{"compound": "amorphous In-Ga-Zn oxide (In:Ga:Zn = 1:4:1)", "system": "Ga atom (bonded to 5 O; 2.55 Å from the defect) at interstitial H (charge -1; as a hydroxyl; nearest metals Ga at 2.3 Å, Ga at 2.5 Å, Ga at 2.5 Å, Ga at 2.6 Å and Ga at 2.7 Å)", "method": "DFT (r2SCAN)", "remark": "such values missed their lab check; a learned potential made the glass; it may ionize in a larger cell; metals trap two of the electrons, and in HSE06 such forms are almost never as stable as charge +1", "⁷¹Ga quadrupolar coupling constant C_Q [MHz]": -10.7, "electric-field-gradient (EFG) asymmetry η": 0.69}